{"formula": "a-InGaZnO (In:Ga:Zn = 3:1:2)", "case": "O atom (bonded to 2 In, 1 Ga and 1 Zn; 3.18 Å from the defect) at an O vacancy holding one H (charge +1; as H on metal; the missing O was bonded to 2 In and 1 Ga; nearest metals In at 2.0 Å, In at 2.4 Å, Ga at 2.4 Å, Ga at 3.2 Å and Zn at 3.5 Å)", "xc": "HSE06 on r2SCAN geometries", "remark": "such values missed their lab check; a learned potential made the glass", "¹⁷O quadrupolar coupling constant C_Q [MHz]": 3.53}